Calculated properties

Crystal, Case, Theory, Remark, Shortest distance from the molecule's C to the surface's Ta [Å], Shortest distance from the molecule's O to the surface's Ta [Å], Elongation of the molecule's most stretched C-O bond on adsorption [%], Net Bader charge of the adsorbed molecule [e]
"bare cubic TaN(100), distorted", "acetic acid adsorbed, 1.54 nm² cell", r2SCAN+rVV10, a structure isn't fully relaxed; the ideal slab's distortion is peculiar to this cell, 2.10, 2.04, 16, -0.97